With r2SCAN+rVV10//rev-vdW-DF2, we obtain for NbBr5 adsorbed on the Si-terminated NbSi2(10-12) surface pre-covered by 5.2 I nm⁻² (simulation cell of 1.53 nm² in the surface plane) (remark: the same calculation in rev-vdW-DF2 missed its lab check on clean surfaces; an adsorbed state may be short-lived) an E_ads (negative if bound) of -1.00 eV.

Calculations on the intermediate formed when HO2⁻ oxidizes the Si-Ge bond of the SiGe model cluster Si(OH)2F-GeH3 in water (3 further explicit waters, etchant at 1 mol/L, multistep oxidation; at this point: adduct) with ωB97M-V/SMD//B3LYP-D4 yield a Si-Ge Wiberg bond order (bond to the leaving group) of 0.81, an intrinsic atomic orbital partial charge on the central silicon atom of 1.61 e and a q_IAO(leaving Ge) of 0.08 e.

Calculations on the reaction Si-Si + CH3OH → Si-OCH3 + H-Si of one molecule with one Si-Si bond in amorphous hydrogenated silicon carbide (a-SiC:H) containing 42 at.% hydrogen (Si40C44H60 model) (reacting bond 2.4 Å, picked for a low TS and a low product, attacked Si CN = 3 C + 1 Si, leaving Si CN = 3 C + 1 Si, angles to the bond 96°/101°/118°) with rev-vdW-DF2 on r2SCAN+rVV10 geometries (remark: barely checked against measurements; the glass is a bond-switching model; probably about 0.2 eV too low, to judge by coupled cluster on molecules) yield a transition-state energy relative to the gas-phase molecule and pristine glass of 1.22 eV and a ΔE‡ relative to the molecule's lowest minimum beside the bond of 1.63 eV.

With DD-r2SCAN, we obtain for the antimony vacancy in zincblende gallium(III) antimonide (total spin moment of 1 μB in the 0 charge state and 0 μB in the -1 charge state) (remark: one charge is never the lowest (negative U); the same atoms are lower as another defect; one vibration describes it poorly; such barriers missed their lab check, and real ones can be far lower) a classical e⁻ capture barrier (CCD curve crossing, q_initial = 0) of 0.07 eV.